Computed values

| compound | system | functional | remark | result |
|---|---|---|---|---|
| amorphous ternary oxide containing indium and gallium in a mole ratio of 1 to 5 | Ga atom (neighbours O at 1.90, 1.91 and 1.93 Å; H at 1.54 Å; nearest metal Ga at 2.86 Å; 1.54 Å from the defect) at interstitial H (charge -1; as H on metal; nearest metals Ga at 1.5 Å, Ga at 3.0 Å, Ga at 3.0 Å, Ga at 3.2 Å and Ga at 3.3 Å) | HSE06 on r²SCAN geometries | such values missed their lab check; a learned potential made the glass; usually not the lowest form at this charge | ⁷¹Ga quadrupolar coupling constant C_Q 35.6 MHz; EFG asymmetry parameter η 0.86 |
| amorphous Ga-Zn oxide (Ga:Zn = 5:1) | Ga atom (bonded to 4 O; 3.04 Å from the defect) at an O vacancy with one H 2.2 Å away (charge -1; as H on metal; the missing O was bonded to 2 Ga and 1 Zn; the metals nearest to the vacant site are Ga at 1.6 Å, Ga at 1.7 Å, Zn at 2.4 Å, Ga at 3.0 Å and Ga at 3.1 Å) | LAK on r²SCAN geometries | such values missed their lab check; a learned potential made the glass; metals trap two of the electrons | ⁷¹Ga quadrupolar coupling constant C_Q 13.7 MHz |
| amorphous ternary oxide containing gallium and zinc in a mole ratio of 2 to 1 | Ga atom (bonded to 4 O and 1 H; to 5 O without the defect; 1.76 Å from the defect) at interstitial H (charge -1; as H on metal; nearest metals Ga at 1.7 Å, Ga at 1.8 Å, Zn at 2.7 Å, Zn at 3.0 Å and Ga at 3.1 Å) | LAK on r²SCAN geometries | such values missed their lab check; a learned potential made the glass; usually not the lowest form at this charge | ⁷¹Ga quadrupolar coupling constant C_Q 6.2 MHz |
| amorphous Ga2O3 | Ga atom (bonded to 5 O; 2.42 Å from the defect) at interstitial H (charge -1; as a hydroxyl; nearest metals Ga at 2.4 Å, Ga at 2.4 Å, Ga at 2.9 Å, Ga at 3.3 Å and Ga at 3.4 Å) | DFT (r2SCAN) | such values missed their lab check; a learned potential made the glass; metals trap two of the electrons; includes a lasting rearrangement of the glass | ⁷¹Ga quadrupolar coupling constant C_Q -25.0 MHz; EFG asymmetry parameter η 0.57 |
| amorphous ternary oxide containing gallium and zinc in a mole ratio of 1 to 1 | Ga atom (bonded to 5 O at 1.86 to 1.99 Å), defect-free, quenched sample 8 | LAK on r²SCAN geometries | such values missed their lab check; a learned potential made the glass | ⁷¹Ga quadrupolar coupling constant C_Q 11.0 MHz |
| amorphous ternary oxide containing indium and gallium in a mole ratio of 1 to 2 | Ga atom (bonded to 4 O; 3.25 Å from the defect) at an O vacancy (charge +2; the missing O was bonded to 2 In and 2 Ga; nearest metals Ga at 2.3 Å, In at 2.4 Å, Ga at 2.4 Å, In at 2.4 Å and Ga at 3.3 Å) | LAK on r²SCAN geometries | such values missed their lab check; a learned potential made the glass; the sign means little, as η is near 1 | ⁷¹Ga quadrupolar coupling constant C_Q 24.0 MHz |
| amorphous In-Ga-Zn oxide (In:Ga:Zn = 1:4:1) | Ga atom (bonded to 4 O; 3.52 Å from the defect) at an O vacancy holding one H (charge -1; as H on metal; the missing O was bonded to 3 Ga; nearest metals Ga at 1.7 Å, Ga at 1.7 Å, Ga at 1.7 Å, Ga at 3.5 Å and Ga at 3.7 Å) | DFT (r2SCAN) | such values missed their lab check; a learned potential made the glass; metals trap two of the electrons, and in HSE06 such forms are almost never as stable as charge +1 | ⁷¹Ga quadrupolar coupling constant C_Q 20.6 MHz; EFG asymmetry parameter η 0.29 |